ZrCaSb in P4/nmm / r2SCAN+rVV10 / Zr 4d orbital occupancy per atom 3.3 / barycentre of the filled part of the Zr 4d band referenced to the Fermi energy -1.31 eV / Sb 5s orbital occupancy per atom 1.6 / barycentre of the filled part of the Sb 5s band referenced to the Fermi energy -9.74 eV / Sb 5p orbital occupancy per atom 4.4 / barycentre of the filled part of the Sb 5p band referenced to the Fermi energy -2.97 eV
GaCd2Pt in P63/mmc / r2SCAN / Ga 4p orbital occupancy per atom 2.8 / barycentre of the filled part of the Ga 4p band referenced to the Fermi energy -3.55 eV
CaY2Au3 in P4/mmm / r2SCAN / Y 4d orbital occupancy per atom 2.2 / barycentre of the filled part of the Y 4d band referenced to the Fermi energy -2.64 eV / Au 5d orbital occupancy per atom 9.6 / barycentre of the filled part of the Au 5d band referenced to the Fermi energy -4.93 eV
PaIn2LiTe4 in P2/m / r2SCAN+rVV10 / Te 5s orbital occupancy per atom 1.7 / barycentre of the filled part of the Te 5s band referenced to the Fermi energy -11.12 eV / Te 5p orbital occupancy per atom 4.3 / barycentre of the filled part of the Te 5p band referenced to the Fermi energy -2.69 eV